When the reaction MoCl5 → MoCl4* + Cl* at a full inhibitor layer of bis(dimethylamino)dimethylsilane (bound by SiMe2(NMe2)2 + H* → SiC4H12N* + C2H7N; 1.7 per nm²) on OH-terminated amorphous HfO2 (6.7 OH nm⁻²) (1.19 nm² cell) is calculated with r2SCAN+rVV10 (remark: an unconfirmed saddle; one patch of a glass that a learned potential made), the Bader charge on the reacting Hf atom in the transition state is 2.69 e, the Bader charge on the reacting O atom in the transition state is -1.32 e, the Bader charge on the reacting Mo atom in the transition state is 2.00 e and the Bader charge on the reacting Cl atom in the transition state is -0.46 e.
When the ligand transfer F* + AlCl(CH3)2 → Cl* + AlF(CH3)2, which hands Cl to the added Hf atom (originally bonded to 6 F) on HfF4(100) slab with one more HfF4 unit (1.52 nm² cell) is calculated with r2SCAN+rVV10, the Bader charge on the reacting Hf atom in the transition state is 2.84 e, the Bader charge on the reacting F atom in the transition state is -0.84 e, the Bader charge on the reacting Al atom in the transition state is 2.41 e and the Bader charge on the reacting Cl atom in the transition state is -0.66 e.
When the reaction Hf(NMe2)4 → Hf(NMe2)3* + NMe2* (Hf(NMe2)4 = tetrakis(dimethylamido)hafnium) at a full inhibitor layer of hexafluoroacetylacetone (enol) (bound by Hhfac → C5HO2F6* + ½ H2; 2.7 per nm²), less one molecule per cell, on clean Cu(111) (1.48 nm² cell) is calculated with r2SCAN+rVV10 (remark: the inhibitors move aside, over an unknown barrier), the Bader charge on the reacting Hf atom in the transition state is 2.26 e and the Bader charge on the reacting N atom in the transition state is -1.12 e.
We ran r2SCAN+rVV10 on the reaction O-H* + HfI4 → O-HfI3* + HI at a full inhibitor layer of bis(dimethylamino)dimethylsilane (bound by SiMe2(NMe2)2 + H* → SiC4H12N* + C2H7N; 2.1 per nm²) on amorphous SiO2 with 4.1 OH per nm² (1.45 nm² cell) (remark: one patch of a glass that a learned potential made; the slab has a lower form) and found that its Bader charge on the reacting Hf atom in the transition state is 2.27 e and its Bader charge on the reacting I atom in the transition state is -0.26 e.
When the reaction HfCl4 → HfCl3* + Cl* at a full inhibitor layer of pivalic acid (bound by tBuCOOH → C5H9O2* + ½ H2; 3.8 per nm²) on clean Ru(0001) (1.57 nm² cell) is calculated with r2SCAN+rVV10, the Bader charge on the reacting Hf atom in the transition state is 2.28 e and the Bader charge on the reacting Cl atom in the transition state is -0.50 e.